Calculated properties

| compound | case | theory | remark | quadrupole interaction constant C_Q of the ⁷¹Ga nucleus [MHz] | EFG tensor asymmetry |
|---|---|---|---|---|---|
| InGaZnO₄ in a low-density amorphous state at 4.75 g/cm³ | Ga atom (with a share of the trapped electrons; neighbours O at 1.88, 1.89 and 2.04 Å; nearest metal Zn at 2.87 Å; 1.6 Å from the defect) at an O vacancy (charge 0; the missing O was bonded to 1 In, 2 Ga and 1 Zn; nearest metals Ga at 1.6 Å, In at 2.1 Å, Ga at 2.2 Å, Zn at 2.5 Å and Ga at 2.9 Å) | r2SCAN | such values missed their lab check; a learned potential made the glass; the sign means little, as η is near 1 | 23.2 | 0.95 |